DFT results

Formula	System	Functional	Remark	Sphere-integrated magnetic moment on the F after 50.67 fs [μ_B]
hydroxylated monoclinic HfO2(001), with 7.6 bridging OH per nm², then modified (added HF: 0.9 per nm²)	recoil ejection of F from the surface, outward normal impulse on the fluorine atom, bound to 1 surface hafnium atom and recessed 0.08 Å from the highest atom, recoil energy 8.409 eV, one trajectory in a 1.06 nm² cell at 0 K	r2SCAN molecular dynamics	the fragment may still share charge with the slab where its flight was stopped	0.00